At the r2SCAN level, LiTi2N3 (space group Immm) shows a ΔHf of -1.61 eV/atom.
At the r2SCAN level, Co2ZrSn (space group P4/mmm) shows a ΔHf of -0.17 eV/atom.